Calculated properties

| crystal | space group | method | result |
|---|---|---|---|
| tetragonal Ag16InGa8Al7Te32 | I-4, no. 82 | r²SCAN+rVV10 | net magnetization 0.00 Bohr magnetons per atom |
| tetragonal K4Nb3O10 | I4/mmm, no. 139 | r²SCAN | volume 14.0 Å3/atom |